DFT results

Si₂CGe (I-42d) (+2% biaxial strain parallel to (001), zero out-of-plane strain) was studied in PET-MAD-S 1.6+D3(BJ) (machine-learned potential), where its energy relative to the unstrained cell equals 10.66 meV/atom and its mean in-plane stress, positive in tension equals 5.597 GPa.

cubic double perovskite Sr₂MgWO₆ (biaxially strained by +2.4% in the (001) plane) was studied in PBEsol, where its energy relative to the unstrained cell equals 11.14 meV/atom and its mean in-plane stress, positive in tension equals 6.152 GPa.

Within PET-MAD-S 1.6 (machine-learned potential), CuSbS₂ (Pnma) (strained +5.4% in shear between [100] and [001]) is found to have an energy relative to the unstrained cell of 4.009 meV/atom and a shear stress of 1.155 GPa.

Within PBEsol, ScZnAlO₄ (scandium zinc aluminum oxide) (R3m) (biaxially strained by -1.2% in the (0001) plane) is found to have an energy relative to the unstrained cell of 3.084 meV/atom and a mean in-plane stress, positive in tension of -3.948 GPa.

WTi₄C₅ (tungsten titanium carbide) (R-3m) (+1.2% uniaxial deformation along [0001]) was studied in PET-OMat-S (machine-learned potential), where its energy relative to the unstrained cell equals 1.762 meV/atom and its uniaxial stress, positive in tension equals 4.711 GPa.

Within r²SCAN, Nb₃AsP₂ (Cm) (biaxially strained by +1% in the (010) plane) is found to have an energy relative to the unstrained cell of 2.743 meV/atom and a mean in-plane stress, positive in tension of 2.825 GPa.

InAlO₃ (indium aluminum oxide) (R32) (+3% strain along the [1-100] axis, no transverse cell relaxation) was studied in PBEsol, where its energy relative to the unstrained cell equals 9.457 meV/atom and its uniaxial stress, positive in tension equals 9.695 GPa.

chalcopyrite BeSiN₂ (I-42d) (+2.4% strain along the [001] axis, no transverse cell relaxation) was studied in PBEsol, where its energy relative to the unstrained cell equals 5.724 meV/atom and its uniaxial stress, positive in tension equals 9.542 GPa.

Within PET-OMat-S (machine-learned potential), beta-MoGe₂ (strained +2.4% in shear between [100] and [001]) is found to have an energy relative to the unstrained cell of 3.475 meV/atom and a shear stress of 2.987 GPa.

SnPbSeTe (P21/m) (+1.2% biaxial strain in the (100) plane) was studied in LDA (remark: doubtful), where its energy relative to the unstrained cell equals 2.461 meV/atom.

Rb₂GeS₃ (C2/m) (+1% biaxial strain parallel to (100), zero out-of-plane strain) was studied in PBE, where its energy relative to the unstrained cell equals 0.113 meV/atom and its mean in-plane stress, positive in tension equals 0.316 GPa.

Sr₂TiMoO₆ (strontium titanium molybdenum oxide) (I4/m) (biaxially strained by +1% in the (110) plane) was studied in MACE-MPA-0 (machine-learned potential), where its energy relative to the unstrained cell equals 2.258 meV/atom and its mean in-plane stress, positive in tension equals 2.808 GPa.

Ba3HfZr2O9 (Cmmm) (-0.5% biaxial strain in the (001) plane) was studied in PET-OMAD-S (machine-learned potential), where its energy relative to the unstrained cell equals 0.816 meV/atom and its mean in-plane stress, positive in tension equals -1.808 GPa.

Within PBEsol, cubic Li₃Bi (Fm-3m) (+2.4% biaxial strain parallel to (001), zero out-of-plane strain) is found to have an energy relative to the unstrained cell of 3.310 meV/atom and a mean in-plane stress, positive in tension of 1.414 GPa.

SnTiC₂ (tin titanium carbide) (R-3m) (biaxially strained by -3.6% in the (0001) plane) was studied in PET-OMat-S (machine-learned potential), where its energy relative to the unstrained cell equals 37.18 meV/atom and its mean in-plane stress, positive in tension equals -14.49 GPa.

Within PET-OMat-S (machine-learned potential), Ti₃VO₆ (titanium vanadium oxide) (Pm) (-2% uniaxial deformation along [010]) (remark: doubtful: it relaxed to a cell whose proportions differ from the given one's by over 8%) is found to have an energy relative to the unstrained cell of 2.937 meV/atom and a uniaxial stress, positive in tension of -4.034 GPa.